Computed values

r2SCAN ΔSCF on r2SCAN+rVV10 geometries run on (101)-oriented α-cristobalite SiO2 with a single-silanol surface concentration of 4.9 × 10¹⁴ cm⁻², N atom (in Cl2H2NZr; bonded to 2 H and Zr; accepting an H bond from O) of the adsorbed product of the step O-ZrCl3* + NH3 → O-ZrCl2(NH2)* + HCl (earlier: ZrCl4 binds at O-H and loses Cl as HCl), areal coverage of 0.61 per square nanometer (remark: not checked against measurements; the product may have lower forms) finished: N 1s XPS peak shift in binding energy, referenced to N with 3 bonded H neighbours in NH3 vapour = -1.67 eV, initial-state contribution to the N 1s core-level shift relative to N bonded to 3 H in gas-phase NH3 = 0.66 eV, final-state relaxation contribution to the N 1s chemical shift from nitrogen bonded to 3 hydrogen atoms in the free NH3 molecule = -2.33 eV